Al₄TiO₈ in C2/m, #12 / DFT (r2SCAN) / % change in a per 1% change in cell volume 0.52 / percentage b-axis strain at 1% volumetric strain 0.20 / Δc/c (%) per 1% ΔV/V 0.23